Computed values

* Bi1 Cl5 Hg4 S2 [P21, no. 4]: HSE06+D3 net magnetization 0.00 Bohr magnetons per atom
* Al1 F1 O1 [Pmmn, no. 59]: r2SCAN+rVV10 net magnetization 0.00 Bohr magnetons per atom
* B1 Ca1 Ni4 [P6/mmm, no. 191]: r²SCAN net magnetization 0.00 Bohr magnetons per atom
* PbFeO3 [R3]: r2SCAN+U net magnetization 0.00 Bohr magnetons per atom
* Ni3 Sb3 Sc2 Tb1 [I-4m2, no. 119]: r²SCAN (remark: 4f moments left out) net magnetization 0.00 Bohr magnetons per atom
* Al1 Ni1 Pu1 [P-62m, no. 189]: r²SCAN net magnetization 0.00 Bohr magnetons per atom
* C4 Ga2 Ti5 [R-3m, no. 166]: r²SCAN net magnetization 0.00 Bohr magnetons per atom
* Bi1 Ca1 Pd6 [Pmma, no. 51]: r²SCAN net magnetization 0.00 Bohr magnetons per atom
* Ga3 Ge1 Ni3 Rh1 [R3, no. 146]: GGA-PBEsol net magnetization 0.00 Bohr magnetons per atom
* SrMgP2O7 [P21]: r2SCAN+rVV10 net magnetization 0.00 Bohr magnetons per atom
* CsCl-type YIn: GGA-PBEsol net magnetization 0.00 Bohr magnetons per atom
* C1 Hf4 S1 [P63/mmc, no. 194]: r²SCAN net magnetization 0.00 Bohr magnetons per atom
* ZrVAs [I4/mmm]: r2SCAN+rVV10 net magnetization 0.00 Bohr magnetons per atom
* La1 Nb8 Zr1 [P4/nmm, no. 129]: GGA-PBE net magnetization 0.00 Bohr magnetons per atom
* I1 In1 [Fm-3m, no. 225]: r²SCAN net magnetization 0.00 Bohr magnetons per atom
* δ-YH2: GGA-PBE net magnetization 0.00 Bohr magnetons per atom